First-principles data

[PET-OMat-S (machine-learned potential)] Mo2 Ti1 (Cmmm, orthorhombic) (remark: without LO-TO splitting): maximum zone-center phonon frequency (no LO-TO splitting) = 271 cm⁻¹
[HSE06 hybrid DFT] TiAg (Pmma) (remark: without LO-TO splitting): maximum zone-center phonon frequency (no LO-TO splitting) = 218 cm⁻¹
[r2SCAN meta-GGA] Bi1 In2 Sb1 (I-42d, tetragonal) (remark: without LO-TO splitting): maximum zone-center phonon frequency (no LO-TO splitting) = 170 cm⁻¹
[r2SCAN meta-GGA] In1 K1 S1 (P21/m, monoclinic), under biaxial strain of +3% in the (001) plane, other dimensions fixed (remark: without LO-TO splitting): maximum zone-center phonon frequency (no LO-TO splitting) = 217 cm⁻¹
[DFT (PBEsol)] Ag2 Al5 (C2/m, monoclinic) (remark: without LO-TO splitting): maximum zone-center phonon frequency (no LO-TO splitting) = 288 cm⁻¹
[GFN1-xTB (tight binding)] Ga3AlAs3N (Pmm2) (remark: without LO-TO splitting): maximum zone-center phonon frequency (no LO-TO splitting) = 380 cm⁻¹
[DFT (PBEsol)] Ac1 Na1 Se1 Te1 (R3m, rhombohedral) (remark: without LO-TO splitting): maximum zone-center phonon frequency (no LO-TO splitting) = 150 cm⁻¹
[HISS] MoSi2-type AlAu2 (I4/mmm) (remark: without LO-TO splitting): maximum zone-center phonon frequency (no LO-TO splitting) = 198 cm⁻¹